compound	symmetry	system	theory	remark	result
geikielite (MgTiO$_{3}$)	R$\bar{3}$	titanium-site cadmium, 25% Cd substitution	LDA (VWN)	-	total magnetization of the cell 2 μB; largest on-site spin moment 0.398 μB
PbZnSeTe	-	lead-site indium in a sheet, 1 of 9 replaced	PBEsol	doubtful	total magnetization of the cell 0.500 μB; largest on-site spin moment 0.056 μB
NiC2N2S2	C2/m	Ga substituting for Ni, 1 in 4	r²SCAN+rVV10	-	total magnetization of the cell 5 μB; largest on-site spin moment 1.328 μB
Mn$_{2}$CoAl	F$\bar{4}$3m	cobalt-site tungsten, 12.5% W substitution	r²SCAN+rVV10	doubtful	total magnetization of the cell 61 μB; largest on-site spin moment 3.649 μB
pyrite-type MgO$_{2}$	-	magnesium-site platinum, 25% Pt substitution	TPSS	-	total magnetization of the cell 2 μB; largest on-site spin moment 0.283 μB
Zr2TiGeO8	Cmmm	P substituting for O (next to 1 Ge and 2 Zr), 1 in 32	PBEsol	-	total magnetization of the cell 1 μB; largest on-site spin moment 0.381 μB
Sr$_{2}$ScSbO$_{6}$	I4/m	neutral antimony antisite on the strontium site, 30-atom simulation cell	MS1	-	total magnetization of the cell 1.001 μB; largest on-site spin moment 0.375 μB
InGa6P3Sb4	Cm	neutral P-on-Ga antisite (site 3 of 6), 42-atom cell	PBEsol	doubtful: the moment doesn't fit the electron count, so bands are partly filled on this k-mesh	total magnetization of the cell 0.694 μB; largest on-site spin moment 0.067 μB
ordered Ga$_{0.25}$Al$_{0.75}$As	R3m	neutral missing arsenic atom (site 8 of 8), 48-atom simulation cell	r2SCAN	-	total magnetization of the cell 1 μB; largest on-site spin moment 0.142 μB
ordered GaP$_{0.375}$As$_{0.625}$	P2	neutral arsenic self-interstitial, 32-atom simulation cell	PBEsol	doubtful: the moment doesn't fit the electron count, so bands are partly filled on this k-mesh	total magnetization of the cell 0.778 μB; largest on-site spin moment 0.126 μB
CaLa$_{2}$CrO$_{6}$	R$\bar{3}$	oxygen-site nitrogen, 1 of 18 replaced	HSE06	-	total magnetization of the cell 5 μB; largest on-site spin moment 1.782 μB
RbK2TeH	P4/mmm	Br_Te, 1/8 substitution	r2SCAN	-	total magnetization of the cell 1 μB; largest on-site spin moment 0.034 μB
ZrNbNO$_{3}$	P2$_{1}$	zirconium-site indium, 1 of 4 replaced	r2SCAN	-	total magnetization of the cell 1 μB; largest on-site spin moment 0.652 μB
K$_{2}$FeCuC$_{6}$N$_{6}$	P$\bar{1}$	neutral missing potassium atom, 32-atom simulation cell	rev-vdW-DF2+U	-	total magnetization of the cell 3.001 μB; largest on-site spin moment 1.040 μB
ordered Ba$_{0.8}$Sr$_{0.2}$Te	R$\bar{3}$m	tellurium-site arsenic (site 2 of 3), 1 of 20 replaced	WC	-	total magnetization of the cell 0.999 μB; largest on-site spin moment 0.556 μB
MnPt$_{7}$	I4/mmm	neutral missing platinum atom (site 1 of 3), 32-atom simulation cell	PBEsol	doubtful	total magnetization of the cell 0.229 μB
Sr$_{2}$SnI$_{6}$	R$\bar{3}$m	neutral interstitial hydrogen atom, 36-atom simulation cell	r²SCAN+rVV10	-	total magnetization of the cell 1 μB; largest on-site spin moment 0.472 μB
Hg$_{3}$S$_{2}$F$_{2}$	I2$_{1}$3	fluorine-site oxygen, 12.5% O substitution	LDA+SOC	-	total magnetization of the cell 0.991 μB; largest on-site spin moment 0.402 μB; max. abs. orbital moment on a single atom 0.116 μB
MgMnBi2S4Br2	C2/m	neutral Br vacancy, 30-atom cell	PBEsol	not the ground state; doubtful: the moment doesn't fit the electron count, so bands are partly filled on this k-mesh	total magnetization of the cell 14.53 μB; largest on-site spin moment 4.185 μB
ZrS$_{3}$	P2$_{1}$/m	zirconium-site magnesium, 1 of 8 replaced	r²SCAN+D3(BJ)-ATM	-	total magnetization of the cell 2 μB; largest on-site spin moment 0.282 μB
Na$_{4}$TiO$_{4}$	P$\bar{1}$	neutral missing sodium atom (site 1 of 4), 36-atom simulation cell	r²SCAN+rVV10	-	total magnetization of the cell 1 μB; largest on-site spin moment 0.281 μB
HPN$_{2}$	P2$_{1}$2$_{1}$2$_{1}$	neutral missing nitrogen atom (2-fold site), 32-atom simulation cell	LAK	-	total magnetization of the cell 1 μB; largest on-site spin moment 0.237 μB
Ti$_{2}$PtPdGe$_{2}$	Pm	neutral missing germanium atom (site 7 of 8), 48-atom simulation cell	r2SCAN	doubtful	total magnetization of the cell 0.222 μB; largest on-site spin moment 0.086 μB
Bi$_{2}$Sb$_{4}$S$_{4}$Te$_{5}$	-	bismuth-site tin (next to 2 S and 4 Te) in a sheet, 1 of 4 replaced	PBEsol	doubtful	total magnetization of the cell 0.214 μB; largest on-site spin moment 0.030 μB